DFT results

With DD-r2SCANH, we obtain for Ga2BaGeO6 in #148 a calculated bandgap of 6.52 eV.
Calculations on MgCuSe2 in P-6m2 with GGA-PBEsol yield a calculated bandgap of 0.00 eV.